{"formula": "pristine Pt(111)", "case": "surface Pt atom (bonded to 9 Pt, and to Ge of the adsorbate; 0.1 Å above the adsorbate-free surface's top heavy atom) beside the adsorbed product of the step GeH4 → GeH3* + H*, coverage 0.94 per nm²", "xc": "r2SCAN ΔSCF on r2SCAN+rVV10 geometries", "remark": "its lab check passed, but had no case like this; the program warned about the relaxation's electronic state; the product may have lower forms", "core-level Pt 4f7/2 binding energy (from the Fermi level, calibrated to one measured line) [eV]": 71.40, "core-level Pt 4f7/2 binding-energy shift (relative to the substrate's own line) [eV]": 0.34, "initial-state part of the Pt 4f7/2 shift (relative to the substrate's own line) [eV]": -0.11, "final-state (screening) part of the Pt 4f7/2 shift (relative to the substrate's own line) [eV]": 0.45}